When the (100) surface of TaRe [Cmmm] (6.3 Å film) is calculated with r2SCAN+SOC (remark: doubtful: it includes the strain energy of another functional's geometry), the surface energy is 3.71 J/m2.

When the (110) facet of orthorhombic ordered TiGa0.5Al0.5 [Pmmm] (slab thickness = 4.6 Å) is calculated with DFT-r2SCAN, the surface energy is 1.85 J/m2.

When the (010) facet of orthorhombic IrPtO4 (iridium platinum oxide) [Cmmm] (slab thickness = 9.7 Å) is calculated with MACE-MPA-0 (machine-learned potential), the surface energy is 1.15 J/m2.

We ran DFT-PBE on the (110) facet of B2 ScCu [Pm-3m] (slab thickness = 4.6 Å) and found that its surface energy is 1.24 J/m2.

When the (100) facet of orthorhombic Ti2CoNiSi2 (titanium cobalt nickel silicide) [Pmn2_1] (slab thickness = 3.7 Å) is calculated with PET-OMat-S (machine-learned potential), the surface energy is 2.23 J/m2.

When the (311) facet of Ni (slab thickness = 14.5 Å) is calculated with PET-OMat-S (machine-learned potential), the surface energy is 2.46 J/m2. Experimentally, Ni (Fm-3m) has a mean surface energy of 1.94 J/m² (at melting point, in vacuum, zero creep).

We ran SevenNet-l3i5 (machine-learned potential) on the (010) facet of monoclinic La3LuO6 (lanthanum lutetium oxide) [Cm] (slab thickness = 7.7 Å) and found that its surface energy is 0.79 J/m2.

When the (001) facet of rock-salt TiC (slab thickness = 10.7 Å) is calculated with MEAM (force field), the surface energy is 2.97 J/m2. Measurements on TiC (Fm-3m) find a mean surface energy of 1.19 J/m² (polycrystal).

We ran DFT-PBE on the (001) facet of pyrite IrS2 (slab thickness = 8.5 Å) (remark: doubtful: it includes the strain energy of another functional's geometry) and found that its surface energy is 0.55 J/m2.

When the (100) surface of Sr4CuCoN4 [C2/m] (6.2 Å film) is calculated with DFT-PBEsol, the surface energy is 0.68 J/m2.

We ran DFT-PBE on the (110) surface of BaSrO2 [P4/mmm] (5.4 Å film) and found that its surface energy is 0.31 J/m2.

We ran PET-OMAD-S (machine-learned potential) on the (001) facet of orthorhombic HfZr2N3 (hafnium zirconium nitride) [Immm] (slab thickness = 19.3 Å) and found that its surface energy is 2.69 J/m2.

When the (100) facet of tetragonal GaAl2P3 (gallium aluminum phosphide) [I-4m2] (slab thickness = 5.8 Å) is calculated with PBE+D3 (remark: doubtful: it includes the strain energy of another functional's geometry), the surface energy is 1.13 J/m2.

When the (11-20) facet of rhombohedral NaInF4 (sodium indium fluoride) [R-3m] (slab thickness = 7.8 Å) is calculated with SevenNet-0 (machine-learned potential), the surface energy is 0.32 J/m2.

When the (001) facet of rock-salt InN [Fm-3m] (slab thickness = 7.0 Å) is calculated with DFT-PBEsol, the surface energy is 0.94 J/m2.

When the (0001) facet of beta-Sn3N4 (slab thickness = 8.6 Å) is calculated with PBEsol+D3(BJ) (remark: doubtful: it includes the strain energy of another functional's geometry), the surface energy is 1.98 J/m2.

We ran revPBE on the (100) facet of VO2(R) (slab thickness = 9.1 Å) (remark: doubtful: it includes the strain energy of another functional's geometry) and found that its surface energy is 0.42 J/m2.

When the (0001) facet of quartz-type GeO2 (slab thickness = 9.6 Å) is calculated with DFT-PBEsol (remark: doubtful: it includes the strain energy of another functional's geometry), the surface energy is 0.45 J/m2.

We ran PET-OMAD-S (machine-learned potential) on the (010) facet of orthorhombic CoNiSi2 (cobalt nickel silicide) [Pmc2_1] (slab thickness = 5.8 Å) and found that its surface energy is 3.29 J/m2.

We ran DFT (LDA) on the (10-10) facet of rhombohedral ordered Mg0.5Zn0.5O [R-3m] (slab thickness = 5.2 Å) (remark: doubtful: it includes the strain energy of another functional's geometry) and found that its surface energy is 2.01 J/m2.

When the (010) facet of orthorhombic ordered Sn0.5Ge0.5O2 [Cmmm] (slab thickness = 13.3 Å) is calculated with SCAN (remark: doubtful: it includes the strain energy of another functional's geometry), the surface energy is 1.33 J/m2.

When the (11-20) facet of trigonal GaInAsSb [P3m1] (slab thickness = 6.5 Å) is calculated with DFT-PBEsol, the surface energy is 0.51 J/m2.

When the (10-10) facet of layered hexagonal AlN (slab thickness = 11.5 Å) is calculated with WC (remark: doubtful: it includes the strain energy of another functional's geometry), the surface energy is 2.02 J/m2.

We ran DFT-PBEsol on the (010) surface of LaBa2TaO6 [C2/m] (12.1 Å film) and found that its surface energy is 1.08 J/m2.

We ran DFT-PBE on the (11-20) surface of MgZn3O4 [P3m1] (4.9 Å film) and found that its surface energy is 1.03 J/m2.

When the (010) surface of HfPdSi [Pnma] (5.8 Å film) is calculated with PET-OMAD-S (machine-learned potential), the surface energy is 2.33 J/m2.

We ran optB88-vdW on the (001) surface of WMo2Si6 [C222] (19.9 Å film) (remark: doubtful: it includes the strain energy of another functional's geometry) and found that its surface energy is 2.03 J/m2.

When the (10-10) facet of trigonal Cd6Te5Se [P31m] (slab thickness = 20.8 Å) is calculated with PET-OMat-S+D3(BJ) (machine-learned potential), the surface energy is 0.33 J/m2.

We ran DFT-PBEsol on the (110) facet of rock-salt RbBr [Fm-3m] (slab thickness = 12.1 Å) and found that its surface energy is 0.21 J/m2.

When the (110) facet of tetragonal ScGaAl2P4 (scandium gallium aluminum phosphide) [P4/mmm] (slab thickness = 7.7 Å) is calculated with DFT-r2SCAN, the surface energy is 0.62 J/m2.

When the (001) facet of MnP-type NiSi (slab thickness = 11.2 Å) is calculated with WC (remark: doubtful: it includes the strain energy of another functional's geometry), the surface energy is 2.22 J/m2.

When the (010) surface of Sc3InN4 [C2/m] (8.1 Å film) is calculated with PET-OMat-S (machine-learned potential), the surface energy is 2.30 J/m2.